| formula | case | theory | remark | result |
|---|---|---|---|---|
| hydroxylated α-cristobalite SiO2(101) with 4.9 single silanols per nm² | reaction O-Ru(EtCp)* + H2O + H2O → O-Ru(OH)* + EtCpH + H2O (co-reactant's ligand exchange; following O-H* + Ru(EtCp)(dmpd) → O-Ru(EtCp)* + Hdmpd; the grafted Ru is bonded to one O and one OH of the surface; dmpd = 2,4-dimethylpentadienyl), 1.63 nm² cell | RPBE//r2SCAN+rVV10 | not checked against measurements; other bonds change too | energy of the separated products relative to the separated reactants 2.01 eV |
| surface reaction Ru(C2H5)F4* + H* → RuF4* + C2H6* on the Al-terminated RuAl(100) surface | - | optB88-vdW//rev-vdW-DF2 | this method puts whole depositions too far uphill | surface reaction energy ΔE, each adsorbate in its own cell -0.20 eV |
| splitting of RuCl2(CO)2* into co-products RuCl2(CO)* and CO* on the (0001) face of ruthenium | - | optB88-vdW//rev-vdW-DF2 | this method puts whole depositions too far uphill | surface reaction energy ΔE, each adsorbate in its own cell 0.36 eV |
| hydrogenated amorphous silicon carbide (SiC:H) with 42% H (modelled as Si40C44H60) | reaction Si-CH3 + NH3 → Si-NH2 + CH4 of one molecule with one Si-CH3 bond, at one 1.87 Å bond picked for a low transition state, with the attacked Si bonded to 1 H and 3 C, and the leaving C to 3 H and 1 Si at angles of 107°, 112° and 114° to the bond | r2SCAN on r2SCAN+rVV10 geometries | the same calculation in r2SCAN+rVV10 missed its lab check on reaction energies; the glass is a bond-switching model | reaction energy (relative to the gas-phase molecule and pristine glass, by-product in the gas phase, negative if exothermic) -0.68 eV |
| reaction Pt(MeCp)* → Pt* + (MeCp)* on Pt(111) | - | rev-vdW-DF2 | this method puts whole depositions too far uphill | surface reaction energy ΔE, each adsorbate in its own cell 0.16 eV |
| the reaction Ni(CH3N(CH3)CH2C(CH3)O)* → Ni* + CH3N(CH3)CH2C(CH3)O* on Al/Ni-terminated NiAl(110) | - | RPBE//rev-vdW-DF2 | this method puts whole depositions too far uphill | surface reaction energy ΔE, each adsorbate in its own cell 0.78 eV |
| reaction SiC* → C* + Si* on Si-terminated tetragonal MoSi2(112) | - | RPBE//rev-vdW-DF2 | not checked against measurements; the surface itself rearranges | surface reaction energy ΔE, each adsorbate in its own cell 0.72 eV |
| a-Al2O3 with a surface OH coverage of 7.2 per nm² | reaction [C2H2N3]* + Mo(CO)6 → [C2H2N3]Mo(CO)5* + CO at a full inhibitor layer of 1,2,4-triazole (bound by triazole + OH* → C2H2N3* + H2O; 2.7 per nm²), less one molecule per cell,, 1.11 nm² cell | rev-vdW-DF2//r2SCAN+rVV10 | not checked against measurements; one patch of a glass that a learned potential made; the slab has a lower form | reaction energy to the adsorbed products, relative to the separated reactants 0.00 eV |
| reaction Mo(CH2CHCH2)Cp(CO)* → Mo(CH2CHCH2)(Cp)* + CO* on Mo(321) | - | r2SCAN+rVV10//rev-vdW-DF2 | this method puts whole depositions too far uphill | surface reaction energy ΔE, each adsorbate in its own cell -0.04 eV |
| a-HfO2 with a surface OH coverage of 6.7 per nm² | reaction O-H* + Hf(NMe2)4 → O-Hf(NMe2)3* + HNMe2 (Hf(NMe2)4 = tetrakis(dimethylamido)hafnium) at a full inhibitor layer of (diethylamino)trimethylsilane (bound by SiMe3(NEt2) + H* → SiC3H9* + C4H11N; 2.5 per nm²), less one molecule per cell,, 1.19 nm² cell | rev-vdW-DF2//r2SCAN+rVV10 | not checked against measurements; one patch of a glass that a learned potential made | reaction energy to the adsorbed products, relative to the separated reactants -1.00 eV |
| surface reaction Al(CH3)3(ads) + TaBr5(ads) → Al(CH3)3Br(ads) + TaBr4(ads) on Al-terminated Al3Ta(110) | - | optB88-vdW//rev-vdW-DF2 | this method puts whole depositions too far uphill | surface reaction energy ΔE, each adsorbate in its own cell -0.87 eV |
| reaction Ni(CH2CHCH2)(Cp)* + H* → Ni(CH2CHCH2)* + CpH* on Si-terminated NiSi2(111) | - | RPBE//rev-vdW-DF2 | this method puts whole depositions too far uphill | surface reaction energy ΔE, each adsorbate in its own cell -1.45 eV |